First-principles data

PBEsol run on MgCu₂In, thin (110)-oriented layer, about 11 Å thick, with Ag for the outermost Cu finished: density of states within about 0.2 eV of the Fermi energy = 0.292 states/eV per atom
PBEsol run on UAsSb (#129), yttrium on the uranium site, 1 in 8 finished: lattice parameter a = 4.088 Å, lattice parameter c = 8.216 Å, avg. dopant–NN distance (9 neighbors) = 3.070 Å, change in average atomic volume = 0.452 %
PBEsol run on Na₆CdGe₂ (#12) finished: lowest optical-branch frequency at the BZ center (negative for an imaginary mode) = 53.91 cm-1
optB88-vdW run on Ta₂Nb₂CN₃(112̄0) surface (#164), 6.1 Å film finished: density of states within about 0.2 eV of the Fermi energy = 0.616 states/eV per atom